DFT results

V2W4C3N3 (#156), constrained to the Nb2W4C3N3 lattice
functional: DFT (PBEsol)
density of states N(E) averaged over approximately EF ± 0.4 eV: 0.337 states/eV per atom
polycrystalline shear modulus in the Voigt-Reuss-Hill approximation: 201.1 GPa
Young's modulus (Voigt–Reuss–Hill average): 482.4 GPa
C11: 544.5 GPa
C12: 128.2 GPa
C13: 101.8 GPa